Compound, Symmetry, Case, Theory, Remark, Result, observed
monoclinic C2 Ge1 Si4 Sn1, #8, -, PBE, -, theoretical band gap 0.00 eV, -
trigonal Nb2 S6 Sn1, #164, -, rev-vdW-DF2, -, cell volume per atom 20.4 Å³ per atom, -
TiHf3Se4Te4, P3m1, -, PBE+D3(BJ), -, average DOS within approximately ±0.4 eV of the Fermi level 0.290 states/eV per atom, -
rhombohedral Al1 As2 N3, #146, -, PET-OMat-S (machine-learned potential), -, cell volume per atom 13.6 Å³ per atom, -
hexagonal Mg2 O3 Zn1, #187, +1.2% uniaxial strain along [1-100], PBEsol, -, cell volume per atom 11.3 Å³ per atom, -
Mn2PF, R-3m, on the lattice of Ni2PF, LDA, -, average DOS within approximately ±0.2 eV of the Fermi level 1.110 states/eV per atom; Fermi velocity averaged over the Fermi surface 1.803 10⁵ m/s; spin polarization near the Fermi level -41.62 %; maximum local spin moment 2.337 μB, -
monoclinic O4 Si1 Sn1, #9, -, r2SCAN, -, formation enthalpy -2.23 eV atom⁻¹, -
hexagonal Bi1 S4 V1, #187, "+2.4% uniaxial strain along [11-20], other dimensions held", LDA, -, net magnetization 0.11 μB/atom, -
cubic Hf1 Se8 Sn3, #221, at 2 GPa, rSCAN, -, average DOS within approximately ±0.4 eV of the Fermi level 0.685 states/eV per atom, -
cubic Co4 Ta1 W1, #216, spins alternating (001) planes, LDA, -, average DOS within approximately ±0.2 eV of the Fermi level 1.725 states/eV per atom; maximum local spin moment 0.001 μB, -
fcc Ir, #225, -, LDA, -, B0 407 GPa, bulk modulus 360 GPa (fcc)
L12 Pt₃Zn, #221, -, PW91, -, formation enthalpy -0.31 eV atom⁻¹, -
BaSrHf2O6, P4/mmm, at 12 GPa, GW (G0W0 from PBE), -, theoretical minimum direct band gap 5.492 eV, -
α-Ga4GeO8, C2/m, +4.5% shear strain between [010] and [001], r2SCAN, -, theoretical band gap 2.94 eV, -
orthorhombic Ba1 O6 Pb1 Zr2, #38, -, LDA, doubtful, directionally averaged hole effective mass (harmonic mean) 1.387 mₑ, -
monoclinic S1 Se1 Zn2, #8, -, PBE, -, theoretical band gap 1.46 eV, -
rhombohedral N2 Si1 Zn1, #160, -, PBE0, -, theoretical band gap 2.74 eV, -
tetragonal As1 Na1 Zn1, #129, +1.5% biaxial strain in the (001) plane, r2SCAN, -, strain energy 2.616 meV per atom; mean in-plane normal stress in the tension-positive convention 1.471 GPa, -
Co3Ni2Si10, C2/m, -1% uniaxial strain along [100], PET-OMat-S (machine-learned potential), -, cell volume per atom 12.9 Å³ per atom, -
trigonal Na6 O1 S5, #157, -, r2SCAN, -, "wavenumber of the lowest-lying optical phonon at the Brillouin zone centre (negative if imaginary) 64.12 cm^-1; average high-frequency dielectric constant 3.332; n_avg (long-wavelength limit, mean over directions) 1.825", -
cubic S1 Se3 Zn4, #215, -, PBEsol, -, mass density 5.113 g/cc; ⟨dNN⟩ 2.377 Å; unit-cell edge length a 5.564 Å; average distance from the Zn site to its 4 nearest neighbors 2.410 Å, -
orthorhombic Hf11 O24 V1, #25, -, CHGNet 0.3.0 (machine-learned potential), without LO-TO splitting, highest optical phonon frequency at Γ 730 cm^-1, -
hexagonal F1 Ti1, #186, at 10 GPa, PBEsol, -, average DOS within approximately ±0.2 eV of the Fermi level 0.642 states/eV per atom; spin polarization near the Fermi level -16.11 %; maximum local spin moment 0.444 μB, -
spinel HgCr₂S₄, -, +1% uniaxial strain along [001], PBEsol, -, net magnetization 0.85 μB/atom, "unstrained HgCr2S4 (spinel, Fd-3m): saturation moment per atom 0.764 μB"